First-principles data

formula & space group & theory & remark & ΔH$_{mix}$ relative to LiCN (Pnma) and NaCN (Pnma) [meV atom⁻¹] \\
\hline
monoclinic ordered Na$_{0.25}$Li$_{0.75}$CN & Pm, monoclinic & LDA & doubtful: it includes the strain energy of another functional's geometry & 3.956 \\
monoclinic ordered Na$_{0.75}$Li$_{0.25}$CN & Pm, monoclinic & LDA & doubtful: it includes the strain energy of another functional's geometry & 5.038 \\